Computed values

reaction Zr(CH3O)(MeCp)2(CH3)* + H* → Zr(CH3O)(MeCp)(CH3)* + MeCpH* on Al-terminated D023-ZrAl3(110), MeCpH: 1-methylcyclopentadiene; harmonic transition-state theory on r2SCAN+rVV10//rev-vdW-DF2 (remark: the same calculation in rev-vdW-DF2 missed its lab check on barriers; the path may rise further; only an estimate, as no saddle converged); log10 k$_{fwd}$ (s⁻¹ per site, unit coverages) at 200 °C -3.4; log10 k$_{fwd}$ (s⁻¹ per site, unit coverages) at 300 °C -0.4; log10 k$_{fwd}$ (s⁻¹ per site, unit coverages) at 400 °C 1.6; log10 of the reverse rate constant in s⁻¹ at 300 °C, per site at unit coverages -2.9
amorphous AlF3, reaction Al* + 3 F* + NH3(g) → Al vacancy + AlF3(NH3)(g) at a top Al atom (originally bonded to 5 F), 1.39 nm² cell; rev-vdW-DF2//r2SCAN+rVV10 (remark: not checked against measurements; one site of one small amorphous model); ΔE$_{overall}$ per atom removed 1.98 eV
monoclinic ZrO$_{2}$ in P2$_{1}$/c, No. 14, Cd incorporated on the Zr sublattice (Cd$_{Zr}$), total magnetic moment 0 μB for q = 0 and 1 μB for q = -1; hybrid DFT (HSE06) (remark: a lower electronic state was found; one charge is never the lowest (negative U); one vibration describes it poorly; from an extrapolated curve; such values missed their lab check); Huang–Rhys factor on the q = -1 potential energy surface, starting from the q = 0 structure 130
isolated ZnO(110) slab of 10 cation planes built from the B1 (Fm-3m) phase, 2×2 supercell, 3 H$_{2}$O adsorbed on each surface per 51 Å² cell; LDA on r2SCAN+rVV10 geometries (remark: not checked against measurements); energy relative to bulk wurtzite (P63mc) and isolated H$_{2}$O at 0 K 180.3 meV per cation; ΔE$_{parent}$−wz with bulk wurtzite (P63mc) as reference 216.6 meV per cation
reaction of NiClF with HF to form NiF$_{2}$ and HCl in the gas phase; ωB97X-D3(BJ); r(Ni–Cl) of the reacting bond in the first reactant 2.05 Å; Mayer bond order of the first reactant's reacting nickel–chlorine bond 1.16; Hirshfeld atomic charge on nickel in reactant 1 0.49 e; separation between the H and F atoms of the second reactant's reacting bond 0.93 Å; second-reactant Mayer bond order for the H–F bond that undergoes reaction 0.97
β-Si$_{3}$N$_{4}$ (0001) with surface densities of 6.0 nm⁻² for NH$_{2}$ and 6.0 nm⁻² for NH, N atom (in a molecule with no bond to the surface; bonded to 2 C and Hf; accepting an H bond from N; one of 4 alike) of intact adsorbed Hf(NEtMe)4, adsorbate coverage of 0.67 per nm²; HSE06 ΔSCF on r2SCAN+rVV10 geometries (remark: its lab check passed, but had no case like this); N 1s BE (vs. E$_{vac}$ of the adsorbate-free surface, one-point calibration to experiment) 402.14 eV; N 1s binding energy shift relative to the substrate peak 1.70 eV
SiCl$_{2}$I$_{2}$ adsorbate on the Si termination of HfSi(210) (axis convention b < c < a); optB88-vdW//rev-vdW-DF2 (remark: the same calculation in rev-vdW-DF2 missed its lab check; a pose with a barely broken bond is lower; some starts fell apart, so it may be short-lived); adsorption energy E$_{ads}$ (negative = bound) -2.41 eV; formation energy referenced to gas-phase HCl, SiH$_{4}$, HI and H$_{2}$ -5.36 eV
(2×1)-reconstructed Ge(100) with SH/H-capped dimers (one of each per dimer), every SH on the same side of the row, etch step (*Ge)2(*GeH)Ge(SH) + H2O(g) + H2O(g) → (*Ge)2Ge(OH)(SH) + *GeH2 + H2O(g) (H2O breaking the Ge-Ge dimer bond, with a second H2O as the proton's relay), site atom Ge initially bonded to S (2.26 Å) and three Ge (2.45, 2.46, 2.50 Å), 1.28 nm² supercell; rev-vdW-DF2//r2SCAN+rVV10 (remark: not checked against measurements); total co-adsorption energy of the two molecules in the initial state, negative for binding -0.93 eV; ΔE$_{rxn}$ (separated reactants → separated products) 0.09 eV; energy of reaction from the isolated reactants to the adsorbed products, without desorption -0.25 eV; product desorption energy 0.34 eV
antipolar Pbca phase of ZrO$_{2}$ with Ba and W substituted on 3.12% and 3.12% of the cation sites, respectively, σ = 0, single SQS configuration, Zr$_{30}$BaWO$_{64}$; DFT-PBEsol (remark: not checked against measurements); E − E_Pca2_1 -14.9 meV per formula unit
a-InGaZnO (In:Ga:Zn = 5:1:3), O atom (bonded to 2 In and 1 Zn; 2.95 Å from the defect) at an O vacancy (charge +2; the missing O was bonded to 1 In and 3 Zn; nearest metals Zn at 2.2 Å, In at 2.2 Å, Zn at 2.3 Å, Zn at 2.3 Å and In at 2.8 Å); DFT (r2SCAN) (remark: such values missed their lab check; a learned potential made the glass); ¹⁷O QCC (C_Q) 4.48 MHz; η (EFG) 0.21
oxidative attack of peracetic acid on the Ge–Si bond of Ge(OH)$_{3}$–SiH$_{3}$ (a cluster mimicking SiGe) in aqueous medium, extra explicit H2O: 3, etchant: 1 mol/L, reaction type: multistep oxidation; PBE0-D3(BJ)/SMD//B3LYP-D4 (remark: this method missed its lab check; ωB97M-V's barriers for Ge and SiGe are far above those from measured etch rates); activation free energy at 25 °C (largest rise from the reactants or any earlier minimum) 60.5 kJ mol⁻¹; log10 of the reaction rate per bond in 1/s from the Eyring equation at 25 °C with 1 M etchant 2.2
reaction MoH2Cp2(g) + 16 N2H4(g) → Mo(s) + 10 HCN(g) + 22 NH3(g); ωB97M-V with measured sublimation enthalpies (remark: this method missed its lab check); change in enthalpy on reaction, ΔH, at 298 K -14.29 eV
α-Al2O3 in R-3c, interstitial C, charge -2, no free-carrier scattering, averaged over directions; r2SCAN + T-matrix and Boltzmann transport (remark: this method missed its lab check on dopants that give free carriers; the defect's scattering is probably a little low); defect concentration for a 10% reduction in lattice thermal conductivity at 300 K 2.1e+19 cm⁻³; defect concentration for a 50% reduction in lattice thermal conductivity at 300 K 3.1e+20 cm⁻³
amorphous In-Ga-O with In:Ga = 1:5, O atom (bonded to 1 In and 2 Ga; 2.84 Å from the defect) at interstitial H (charge -1; as H on metal; nearest metals Ga at 1.5 Å, Ga at 2.6 Å, Ga at 2.7 Å, In at 2.8 Å and Ga at 3.1 Å); LAK on r2SCAN geometries (remark: such values missed their lab check; a learned potential made the glass; usually not the lowest form at this charge; includes a lasting rearrangement of the glass); ¹⁷O QCC (C_Q) -5.10 MHz
hexagonal GaN, complex formed by Cd incorporated on the Ga sublattice and Si incorporated on the Ga sublattice (Cd$_{Ga}$–Si$_{Ga}$), charge 0, C1 symmetry, local vibrational mode: the 3rd highest of 10 found about its light atoms, mainly a stretch of N-Si; HSE06 at r2SCAN's lattice (remark: the defect has a further local mode, which wasn't calculated; may lie within the host's longitudinal optical band); harmonic vibrational wavenumber 774 cm^-1
ZnTe in F-43m, Sr on Zn's site; DD-RSH-CAM; nearest-neighbour distance d$_{NN}$ of Sr (neighbour: Te), charge +2 3.23 Å; strontium displacement from the lattice site in the +2 charge state 1.38 Å; nearest-neighbour distance d$_{NN}$ of Sr (neighbour: Te), charge 0 3.00 Å; strontium displacement from the lattice site in the 0 charge state 1.75 Å